Computed values

Task: estimate the HSE result for an adatom of Li on free-standing monolayer InSe (remark: depends on the cell's size; such values missed their lab check).
Answer: charge-state transition level (-/0) referenced to the VBM 2.54 eV, charge-state transition level (-/0) under the CBM -0.27 eV and defect level ε(0/-1) with respect to the vacuum level -3.90 eV

Q: What does transition-state theory on HSE06-D3(BJ)//r²SCAN+rVV10 give for the reaction O-H* + MoO2Cl2 → O-MoO2Cl* + HCl at a full inhibitor layer of (3-aminopropyl)triethoxysilane (bound by APTES + H* → SiC7H18NO2* + C2H6O; 1.4 per nm²) on amorphous SiO2 film surface with an areal OH density of 4.1/nm² (cell footprint 1.45 nm², gas pressure set to 10 Pa) (remark: not checked against measurements; an unconfirmed saddle; one patch of a glass that a learned potential made; the separated products may be too high; the slab has a lower form; with estimated vibrations)?
A: The log10(r_net / s⁻¹) per site at 250 °C, competing reactions neglected is -2.3, the log10(r_net / s⁻¹) per site at 400 °C, competing reactions neglected is -2.1 and the log10(r_net / s⁻¹) per site at 550 °C, competing reactions neglected is -1.9.

Task: estimate the PBE0-D3(BJ)//ωB97X-D3(BJ) result for the gas-phase ion-pair formation e⁻ + GaHBr2 → GaBr2⁺ + H⁻ + e⁻ (remark: not checked against measurements).
Answer: minimum energy thermochemically required for the reaction at 0 K 10.30 eV

Q: What does r²SCAN ΔSCF on HSE06 geometries give for a Si atom (bonded to 1 O at 1.66 Å and 3 Si at 2.33 to 2.45 Å; 0.6 Å into the Si from the Si/SiO2 interface at the channel's upper face) in a stack of film of Al2O3 on SiO2-covered Si(001) (remark: atoms' shifts narrowly missed their lab check; one small model of the interface; the frozen core made Si's shifts 12% too large in test molecules)?
A: The Si 2p BE shift (reference: mean Si⁰ peak position inside the Si layer) is 1.04 eV.

Q: What does r²SCAN give for a Zn atom (neighbours O at 1.89, 1.91 and 1.93 Å; nearest metal Ga at 2.97 Å; 2.3 Å from the defect) at an O vacancy (charge +1; the missing O was bonded to 1 Ga and 2 Zn; nearest metals Ga at 1.9 Å, Zn at 2.3 Å, Zn at 2.5 Å, Ga at 3.3 Å and Ga at 3.5 Å) in amorphous ternary oxide containing gallium and zinc in a mole ratio of 5 to 1 (remark: not checked against measurements; a learned potential made the glass; the isotropic part lacks core polarization; this form is never the stable one in HSE06)?
A: The a_iso(⁶⁷Zn) is 29.5 MHz, the principal value of A(⁶⁷Zn) with the smallest magnitude is 26.6 MHz, the ⁶⁷Zn hyperfine principal value (intermediate in magnitude) is 26.9 MHz and the ⁶⁷Zn HFC tensor principal value of greatest magnitude is 35.1 MHz.

Q: What does r²SCAN-D4//rev-vdW-DF2 give for solid Ti(C13H14Si)(NMe2)2 (C13H14Si has SMILES c1c[cH-]c([Si]2(c3cc[cH-]c3)CCC2)c1) (molecular solid, space group: P-1, formula units per primitive cell: 2, packing: hypothetical, from the Zr analog) (remark: the same calculation in rev-vdW-DF2 missed its lab check on differences between like compounds)?
A: The static sublimation energy without vibrational contributions is 111.2 kJ/mol, the estimated sublimation enthalpy ΔH_sub at 298 K (static ΔE_sub − 2RT) is 106.2 kJ/mol and the D4 dispersion contribution to the static sublimation energy is 78.7 kJ/mol.

Task: estimate the r²SCAN+rVV10 result for a short-circuited metal-insulator-metal stack (metal: Mo(110), insulator: wurtzite GaN(0001)) (tFE = 8 cation layers, Mo (bcc) strained to the FE, abrupt interfaces, single domain) (remark: not checked against measurements).
Answer: through-thickness strain in the middle of the film relative to bulk strained to the same in-plane lattice -0.1 % and average out-of-plane polar off-centering of cations relative to anions in the bulk 0.64 Å

Q: What does harmonic transition-state theory on r²SCAN+rVV10//rev-vdW-DF2 give for the elementary step CH3CH2O* + * → CH3CHO* + H* on W(110) (remark: the same calculation in rev-vdW-DF2 missed its lab check on barriers)?
A: The log10 kf(200 °C) in s⁻¹ is 5.9, the log10 kf(300 °C) in s⁻¹ is 7.1, the log10 kf(400 °C) in s⁻¹ is 8.0 and the log10 of the reverse rate constant in s⁻¹ at 300 °C, per site at unit coverages is 1.9.

Q: What does HSE give for isolated boron adatom on an unsupported 2H-WS2 monolayer (remark: the same atoms are lower as another defect; such values missed their lab check)?
A: The charge-state transition level (0/+) referenced to the VBM is 1.17 eV, the charge-state transition level (0/+) under the CBM is 1.19 eV, the defect level ε(+1/0) with respect to the vacuum level is -4.94 eV, the charge-state transition level (-/0) referenced to the VBM is 2.21 eV, the charge-state transition level (-/0) under the CBM is 0.15 eV and the defect level ε(0/-1) with respect to the vacuum level is -3.90 eV.

Q: What does r²SCAN+rVV10 on r²SCAN geometries give for an extra Na atom in amorphous GeO2 (charge +1, Fermi level at mid-gap, mean over cells' lowest sites) (remark: not checked against measurements; a learned potential made the glass)?
A: The insertion energy relative to bulk Na is -3.48 eV and the dissolution energy with respect to a free Na atom is -4.61 eV.

Q: What does r²SCAN give for a Ga atom (neighbours O at 1.80, 1.83 and 1.89 Å; H at 1.57 Å; nearest metal Zn at 2.72 Å; 1.57 Å from the defect) at an O vacancy holding two H (charge 0; as two H on metals; the missing O was bonded to 2 In and 1 Ga; nearest metals Ga at 1.9 Å, In at 2.3 Å, In at 2.3 Å, In at 3.5 Å and Zn at 4.0 Å) in underdense amorphous InGaZnO4 of density 4.75 g/cm³ (remark: not checked against measurements; a learned potential made the glass; with the core hole its sign may differ)?
A: The Ga 1s binding energy shift in the initial-state approximation, relative to the Ga mean in the pristine film is 0.00 eV and the initial-state ΔBE(Ga 1s) vs. the same atom without the defect is 0.16 eV.

Q: What does optB88-vdW//rev-vdW-DF2 give for Al(C2H5)2I/γ-TiAl(110) (Al-terminated) (remark: the same calculation in rev-vdW-DF2 missed its lab check on binding energies; some starts fell apart, so it may be short-lived)?
A: The adsorption free energy in the harmonic approximation at 200 °C and 10 Pa is -0.04 eV, the adsorption free energy in the harmonic approximation at 300 °C and 10 Pa is 0.25 eV and the adsorption free energy in the harmonic approximation at 400 °C and 10 Pa is 0.54 eV.

Task: estimate the r²SCAN+rVV10 result for the reaction Zr* + 4 F* → Zr vacancy + ZrF4(g) at a top Zr atom (originally bonded to 6 F) on β-ZrF4(-111) (1.80 nm² cell) (remark: not checked against measurements).
Answer: desorption energy of the etching product 2.75 eV

Q: What does RPBE//rev-vdW-DF2 give for HBr adsorbed on the (110) facet of Al3Ti with Al as the terminating layer (remark: the same calculation in rev-vdW-DF2 missed its lab check)?
A: The adsorption energy ΔE_ads (exothermic negative) is -0.01 eV.

Task: estimate the HSE06 on r²SCAN geometries result for an O vacancy (charge +1; the missing O was bonded to 2 Ga and 1 Zn; nearest metals Ga at 1.7 Å, Zn at 2.9 Å, Ga at 3.0 Å, Ga at 3.1 Å and Ga at 3.3 Å) in amorphous In-Ga-Zn oxide (In:Ga:Zn = 1:3:2) (remark: not checked against measurements; a learned potential made the glass; this form is never the stable one in HSE06).
Answer: standard deviation σ of the entire In, Ga and H hyperfine pattern in ESR 125.4 mT, rms EPR linewidth ΔB_rms (whole pattern, In, Ga and H hyperfine structure, top-contributing nucleus left out) 24.7 mT and fractional spin participation ratio in a supercell of approximately 170 atoms 0.020

Task: estimate the harmonic transition-state theory on r²SCAN+rVV10//rev-vdW-DF2 result for the reaction SiH4* → SiH3* + H* on Si-terminated tetragonal MoSi2(112) precovered with 14.5 F per nm² (1.24 nm² cell) (remark: the same calculation in rev-vdW-DF2 missed its lab check on clean surfaces' barriers; the layer has a lower arrangement that the search missed; the barrier may be too high, as the path starts above the reactants' lowest state; the saddle has no imaginary mode on a rigid slab; the surface itself rearranges; the layer rearranges into a higher form than its reference, and a lower one may exist; may include a further rebuilding of the surface).
Answer: log10 of the reactive sticking coefficient at 300 °C, neglecting site blocking by the layer -10.0